| Formula | Space group | System | Functional | Result |
|---|---|---|---|---|
| NpCuPO | P4/nmm | (100) surface, 5.6 Å film | optPBE-vdW | density of states within about 0.2 eV of the Fermi level 1.409 states/eV per atom; spin polarisation near the Fermi level 84.01 %; largest spin moment on one atom 3.359 μB |
| Ag2Br2ClCs | Ama2 | - | PBEsol | formation energy -0.94 eV/atom |